Calculated properties

An O atom (bonded to 1 Ga and 3 Zn at 1.83 to 2.30 Å) in amorphous InGaZnO4 cooled from the melt at 3 K/ps (melt-quench model no. 8, without defects) was studied in HSE06 on r²SCAN geometries (remark: such values missed their lab check; a learned potential made the glass), where its quadrupole coupling C_Q of ¹⁷O equals 3.16 MHz.
SbCl3 adsorbate on a hydroxylated α-Al2O3(0001) surface with a bridging OH coverage of 15.3 per nm² (non-dissociative adsorption, θ = 0.73 nm⁻²) was studied in ωB97M-V//r²SCAN+rVV10 (remark: not checked against measurements), where its adsorption energy (negative if bound) equals -0.96 eV.
interstitial F at the Σ3 (112)[1-10] symmetric tilt grain boundary in fluorite CoSi2 (2.89 at/nm² of solute) was studied in LAK + Landauer transport (remark: the same calculation in r2SCAN missed its lab check on pure metals' clean boundaries; may not be converged), where its specific resistance added to the clean boundary's equals 1.29 fΩ m², its specific resistance equals 3.09 fΩ m², its mean electron reflection probability equals 71.4 % and its Landauer conductance per area equals 0.2309 ×10¹⁵ S/m².
Interstitial B (B(i)) in RhAl (rhodium aluminide) (space group Pm-3m) (lowest-energy site, B coordinated by 2 Rh and 4 Al) was studied in r2SCAN, where its shortest B-Rh distance equals 1.85 Å, its shortest B-Al distance equals 2.20 Å and its distance of B from the nearest ideal Rh site equals 1.49 Å.
Within ωB97M-V/SMD//B3LYP-D4, the aqueous Ge–Si cleavage intermediate of Ge(OH)2F-SiH3 (cluster model for SiGe) with HF as the attacking reagent (3 further explicit waters, etchant at 1 mol/L, associative path; at this point: adduct) is found to have a Ge-Si Wiberg bond order (bond to the leaving group) of 0.91, an intrinsic atomic orbital charge on the central Ge of 1.38 e and an intrinsic atomic orbital charge on the leaving Si of 0.42 e.
a cluster of 5 copper atoms on a (0001)-oriented 4H-SiC substrate passivated with one H per uppermost Si atom (lowest-lying isomer found, unreacted with the support) was studied in rev-vdW-DF2 (remark: the same calculation in r2SCAN+rVV10 missed its lab check; rests on an intact structure that is metastable against reacting with the surface; the program warned about an electronic state; a cluster changed between flat and heaped in this method; the flat form isn't level), where its binding energy per atom against isolated adatoms (positive if bound) equals 1.38 eV, its energy to detach one atom as an isolated adatom equals 1.69 eV, its energy per atom relative to the bulk metal equals 1.71 eV, its binding energy per atom against free atoms (positive if bound) equals 1.88 eV and its energy to split into adsorbed clusters of 3 and 2 atoms equals 1.60 eV.
A B atom (bonded to 3 Cl, and to 3 Mo of the surface) of intact adsorbed BCl3 on bare (110)-oriented molybdenum surface (adsorbed at an areal density of 0.89/nm²) was studied in PBEsol ΔSCF on r²SCAN+rVV10 geometries (remark: not checked against measurements; at best metastable, as a reacted form is lower), where its core-level B 1s binding-energy shift (relative to B bonded to 3 Cl in gaseous BCl3, after adding the adsorbate-free surface's work function) equals -3.32 eV.
Within RPBE//r²SCAN+rVV10, the reaction H* + H* → H2(g) (recombinative desorption) at the two atoms of the upper terrace's last dimer (Si-H and Ge-H) on otherwise adsorbate-free Si(001)-(2×1) slab containing rebonded SB steps (4.73 nm² supercell) (remark: r2SCAN+rVV10 missed its lab check on barriers; a structure isn't fully relaxed; its electronic state is in doubt; the steps were kept buckled, though a level form with spins is lower in some methods) is found to have a reverse barrier (from the adsorbed products) of 0.60 eV.
A Ga atom (neighbours O at 1.81, 1.85, 1.88 and 1.88 Å; nearest metal Ga at 3.01 Å; 4.17 Å from the defect) at an O vacancy (charge +1; the missing O was bonded to 2 Ga and 1 Zn; nearest metals Ga at 1.5 Å, Zn at 2.3 Å, Ga at 2.4 Å, Ga at 3.0 Å and Ga at 3.1 Å) in Ga-Zn-O in the amorphous phase (Ga:Zn at. ratio 2:1) was studied in HSE06 on r²SCAN geometries (remark: not checked against measurements; a learned potential made the glass; this method's Ga and In couplings were 30 to 70% too small in two measured radicals; the isotropic part lacks core polarization; this form is never the stable one in HSE06), where its isotropic ⁶⁹Ga hyperfine coupling equals 45.7 MHz, its principal ⁶⁹Ga hyperfine value (smallest in size) equals 42.7 MHz, its principal ⁶⁹Ga hyperfine value (middle in size) equals 43.2 MHz and its principal ⁶⁹Ga hyperfine value (largest in size) equals 51.3 MHz.
the reaction Ir(acac)(CO)2(g) + 6 HCOOH(g) → Ir(s) + 13 CO(g) + 13/2 H2(g) + 3 H2O(g) (acac: acetylacetonate) was studied in ωB97M(2) with measured sublimation enthalpies (remark: the same calculation in ωB97M-V missed its lab check), where its reaction enthalpy at 298 K equals 8.86 eV.
Interstitial Zn (Zn(i)) in AlN (aluminum nitride) (in the q = +2 charge state) was studied in r2SCAN, where its distance from Zn to N (the nearest N) equals 1.88 Å, its stretching force constant between Zn and N (the nearest N) equals 13.3 eV/Å², its distance from Zn to N (the 2nd to 3rd nearest N) equals 2.21 Å, its stretching force constant between Zn and N (the 2nd to 3rd nearest N) equals 0.9 eV/Å², its distance from Zn to N (the 4th to 5th nearest N) equals 2.22 Å and its stretching force constant between Zn and N (the 4th to 5th nearest N) equals 0.7 eV/Å².
Within rev-vdW-DF2//r²SCAN+rVV10, MoO2Cl2 adsorbed on a full inhibitor layer of ethanol (bound by EtOH → C2H5O* + ½ H2; 5.7 per nm²) on Ru (0001), bare (surface cell area 1.57 nm²) (remark: not checked against measurements; the adsorbed precursor is ionized, so this holds only at about one per cell) is found to have a molecular adsorption energy (negative if bound) of -0.64 eV.
Within rev-vdW-DF2//r²SCAN+rVV10, the reaction [C6H6N]* + Ru(EtCp)2 → EtCp* + [C6H6N]Ru(EtCp) (Ru(EtCp)2 = bis(ethylcyclopentadienyl)ruthenium) at a full inhibitor layer of aniline (bound by aniline → C6H6N* + ½ H2; 4.5 per nm²) on bare (100) face of TiN (surface cell area 1.78 nm²) (remark: not checked against measurements; from a constrained structure, not a true saddle) is found to have a transition-state energy (relative to the separated reactants) of 6.58 eV and an activation barrier (from the adsorbed state) of 7.07 eV.
Within r²SCAN+rVV10, HfO2:Y (monoclinic P21/c, 6.25 cat.% Y, compensating V_O at 1.56% of O sites, dopants sequentially filling adjacent cation planes ⊥ polar-phase c axis) (unstrained Hf30Y2O63 supercell) (remark: not checked against measurements) is found to have a Hill bulk modulus of 197 GPa and a Hill shear modulus of 98 GPa.
Within r2SCAN, an In atom (bonded to 5 O; to 6 O without the defect; 2.55 Å from the defect) at an O vacancy (charge +2; the missing O was bonded to 1 In and 3 Zn; nearest metals Zn at 2.4 Å, Zn at 2.4 Å, Zn at 2.4 Å, In at 2.6 Å and Zn at 3.1 Å) in amorphous In-Ga-Zn oxide (In:Ga:Zn = 1:1:4) (remark: not checked against measurements; a learned potential made the glass; includes a lasting rearrangement of the glass; without the cell's charged background, about 0.2 eV higher per unit of positive charge; with the core hole its sign may differ) is found to have an initial-state In 1s binding-energy shift (relative to its element's mean in the defect-free film) of 0.59 eV and an initial-state In 1s binding-energy shift (relative to the same atom without the defect) of 0.49 eV.
Within PBE0-D3(BJ)/SMD//B3LYP-D4, the aqueous cleavage of the Hf-O bond of Hf(OH)3-OSi(OH)3 (a cluster model of a silicate of Hf) by HF with H3O⁺ (3 further explicit waters, etchant at 1 mol/L, its parts already together, a path on which the metal first binds the new group) (remark: this method missed its lab check; includes the metal's uptake of water; the metal may hold too few waters; forms with a further bridge, which can be much lower, were left out) is found to have a Gibbs energy of the reactant complex relative to the separated reactants (25 °C) of -73.8 kJ/mol, a Gibbs energy of the first transition state relative to the separated reactants (Hf-F forms, 25 °C) of -40.7 kJ/mol, a Gibbs energy of the first intermediate relative to the separated reactants (with the bond whole and a new group other than water on the metal, 25 °C) of -114.8 kJ/mol, a Gibbs energy of the second transition state relative to the separated reactants (H transfer, 25 °C) of -74.6 kJ/mol, a Gibbs energy of the second intermediate relative to the separated reactants (with the bond whole and a new group other than water on the metal, 25 °C) of -77.2 kJ/mol and a Gibbs energy of the third transition state relative to the separated reactants (Hf-O breaks, 25 °C) of -47.8 kJ/mol.
Within r2SCAN, the fcc Cu(111) / Pnma Rh2Si(010) junction (bottom-up layer order, 14:2 surface-cell ratio, up to 2.7% applied strain, close-packed rows parallel) (remark: an idealized interface) is found to have an interlayer spacing (between the lower Cu and the upper Rh2Si) of 2.19 Å, a shortest Cu-Si distance (between the lower Cu and the upper Rh2Si) of 2.40 Å and a shortest Cu-Rh distance (between the lower Cu and the upper Rh2Si) of 2.42 Å.
a pair of neutral Ni and Ta atoms in vacuum (lowest state identified, atoms colliding head-on, vs. initial relative kinetic energy) was studied in scalar-relativistic MP2 (remark: not checked against measurements; less sure, as one determinant describes the pair poorly), where its distance of closest approach (at 300 eV) equals 0.846 Å.
Within PBEsol ΔSCF on r²SCAN+rVV10 geometries, an N atom (in C6H16MoN3; bonded to C and Mo) of the adsorbed product of the step O-Mo(NtBu)2(NMe2)* → O-Mo(NtBu)(NMe2)(NH)* + Me2C=CH2 (earlier: Mo(NtBu)2(NMe2)2 binds at O-H and loses NMe2 as HNMe2) on hydroxylated α-cristobalite SiO2(101) (single silanols, 4.9 OH/nm²) (adsorbed at an areal density of 0.61/nm²) (remark: not checked against measurements; the product may have lower forms) is found to have a core-level N 1s binding-energy shift (relative to N bonded to C and Mo in gaseous Mo(NtBu)2(NMe2)2) of 1.06 eV.
the gas-phase reaction Ta(CH3O)5 → Ta(CH3O)4 + CH3O was studied in ωB97M-V//PBE0-D3(BJ) (remark: not checked against measurements), where its reaction enthalpy at 298 K equals 421.5 kJ/mol.
The band of the scissor of NH2 bonded to Si (6 modes per cell) at the reacting site after the step N-MoF5* + NH3 → N-MoF4(NH2)* + HF (earlier: MoF6 binds at N-H and loses F as HF; one surface proton had also moved) on β-Si3N4(0001) with 6.0 NH2 and 6.0 NH per nm² (1.5 nm² cell) was studied in r²SCAN+rVV10 (remark: such values missed their lab check in r2SCAN+rVV10; the product may have lower forms), where its harmonic wavenumber (intensity-weighted mean) equals 1572 cm-1 and its harmonic wavenumber with D in place of H equals 1178 cm-1.
Dissolved Ge in Al3Sc (space group Pm-3m) (rich limits set by the pure elements or spontaneous vacancies, ignoring other compounds) was studied in optB86b-vdW on r²SCAN geometries (remark: the same calculation in r2SCAN missed its lab check), where its equilibrium activation energy of diffusion by Al vacancies, from its most stable site (Al-rich) equals 2.29 eV and its equilibrium activation energy of diffusion by Al vacancies, from its most stable site (Sc-rich) equals 1.65 eV.
Within PBEsol + Boltzmann transport with a constant relaxation time, TiP-type zirconium monoarsenide (space group P63/mmc) (crystal structure from r2SCAN) (remark: the same calculation in r2SCAN missed its lab check on Hall coefficients for a constant mean free path) is found to have an ordinary weak-field Hall coefficient at 295 K (negative if electron-like) (field along a) of -16.0 ×10⁻¹⁰ m³/C, an ordinary weak-field Hall coefficient at 295 K (negative if electron-like) (field along c) of -8.50 ×10⁻¹⁰ m³/C and an ordinary weak-field Hall coefficient at 295 K (negative if electron-like) (averaged over directions) of -13.5 ×10⁻¹⁰ m³/C.
the gas-phase reaction MoO2Br2 + Si(OH)(CH3)(OSiH3)2 → MoO(OSi(CH3)(OSiH3)2)(OH)Br2 (second reactant: a molecular model of a silanol beside a methyl; surface modeled: a low-k organosilicate) was studied in PW6B95-D3(BJ)//ωB97X-D3(BJ) (remark: not checked against measurements; the new group bends back onto the metal, which a surface may not allow), where its reaction enthalpy at 298 K equals -37.8 kJ/mol.
Within r2SCAN, ZrO2 (Pca2₁) doped with Ge at 6.25% of the cation sublattice (-3% biaxially strained (001) film, disorder represented by a single Zr30Ge2O64 SQS, concerted polarization flip, polar and spacer layers exchanging roles) (remark: the same calculation in r2SCAN+rVV10 missed its lab check; real films switch at far lower fields) is found to have an intrinsic coercive field from the path's steepest slope (forward) of 7.4 MV/cm and an intrinsic coercive field from the path's steepest slope (backward) of 7.3 MV/cm.
Within ωB97M-V//ωB97X-D3(BJ), NH2⁻ loss from AlCl(NH2)⁻ to form AlCl in the gas phase (remark: not checked against measurements) is found to have a dissociation energy at 0 K of 3.42 eV.
H at the O position (H(O)) in hexagonal lanthanum oxide (at the 1a Wyckoff position with 6 La + 6 O neighbours, average distance 2.94 Å) was studied in DD-RSH-CAM, where its distance from the H atom to its nearest neighbour, La (charge +1) equals 2.83 Å, its displacement of the H atom from the lattice site (charge +1) equals 0.00 Å, its distance from the H atom to its nearest neighbour, La (charge 0) equals 2.81 Å and its displacement of the H atom from the lattice site (charge 0) equals 0.00 Å.
Within HISS, model 2 of the a-SiO2/a-InGaZnO4 interface with a nearby oxygen vacancy (1.8 Å into the amorphous SiO2 from interface 1, total charge 0, reaction: Si-Si + HF → Si-F + H-Si) (remark: one path at one site in one model; may include a change elsewhere in the stack; not checked against measurements) is found to have a reverse barrier of 4.25 eV.
The reaction [C2H3O2]* + Hf(OtBu)4 → OtBu* + [C2H3O2]Hf(OtBu)3* (Hf(OtBu)4 = tetrakis(tert-butoxo)hafnium) at a full inhibitor layer of acetic acid (bound by AcOH + OH* → C2H3O2* + H2O; 6.7 per nm²), less one molecule per cell, on amorphous HfO2 with 6.7 OH/nm² (A = 1.19 nm², P = 10 Pa) was studied in transition-state theory on ωB97M-V//r²SCAN+rVV10 (remark: not checked against measurements; crowded by its periodic images; from a constrained structure, not a true saddle; one patch of a glass that a learned potential made; other bonds change too; the product can fall back, so it assumes a further step that takes 1 s; with estimated vibrations), where its log10 of the net rate per site in s⁻¹, ignoring competing reactions (150 °C) equals -9.5, its log10 of the net rate per site in s⁻¹, ignoring competing reactions (250 °C) equals -9.2 and its log10 of the net rate per site in s⁻¹, ignoring competing reactions (350 °C) equals -10.5.
the Co/Si-terminated CoSi(100) surface dosed with Co(acac)3 and then SiH3Cl during thermal ALD of CoSi (doses: 10 Pa for 2 s then 100 Pa for 10 s, with 5 s purges, acac: acetylacetonate) was studied in a mean-field microkinetic model on optB88-vdW//rev-vdW-DF2 (worse than guessing on published processes) (remark: this model missed its lab check; the model has no sink for the precursor's carbon, so any that stays limits growth; no growth of CoSi, with solid SiC favoured; that may be false, as this functional puts deposition too far uphill), where its net Co growth per cycle (400 °C) equals 0.00 atoms/nm² and its net Si growth per cycle (400 °C) equals 0.0098 atoms/nm².
interstitial F in amorphous In-Zn-O with an In/Zn atomic ratio of 2/1 (fluoride when the charge is -1, F bridging Zn, Zn and In at 1.99, 2.17 and 2.55 Å respectively, Fermi level at the CB minimum, μ_F taken from ½F2) was studied in HSE06 (remark: a learned potential made the glass; not checked against measurements; one site in one model), where its formation energy (charge -1) equals -2.84 eV.
polar orthorhombic (Pca21) ZrO2 with Ga on 6.25% of the cation sites and compensating vacancies on 1.56% of the O sites ((001) film at 0% biaxial strain, one quasi-random Zr30Ga2O63 cell) was studied in r2SCAN (remark: not checked against measurements), where its lattice constant a equals 5.281 Å, its lattice constant b equals 5.062 Å and its lattice constant c equals 5.091 Å.